Computed values

| compound | space group | case | theory | remark | result | lab value |
|---|---|---|---|---|---|---|
| monoclinic arsenic triselenide | C2/m | point defect W$_{i}$, μ$_i$ = μ$_i$(pure element) for every species | r²SCAN+rVV10 with HSE06 band edges | a lower state may be missing; not checked against measurements | ΔH$_f$ (E$_F$ = E$_{VBM}$ + E$_g$/2) 1.68 eV; energetically most favorable charge state, Fermi level halfway between VBM and CBM 2 e | - |
| Ru(0001), with a quarter layer of O in hcp hollows (2×2) | - | C atom (bonded to 3 C and Ru; one of 2 alike) of intact adsorbed Ru(EtCp)2, coverage 0.99 per nm² | r²SCAN on r²SCAN+rVV10 geometries | - | Q$_{Bader}$ of C (ground state) -0.07 e | - |
| β1-trinickel silicide | - | - | RPBE//rev-vdW-DF2 | - | heat of formation -0.4 eV per atom | formation enthalpy -149 kJ/mol (298 K) |
| gas-phase proton-transfer reaction SiHCl$_3$ + H$_2$O$_2$ → SiHCl$_2$OOH + HCl | - | - | r²SCAN-D4//ωB97X-D3(BJ) | the same calculation in ωB97M-V missed its lab check on activation energies | ΔH‡(298 K) relative to separated reactants on the singlet surface 64.2 kJ/mol | - |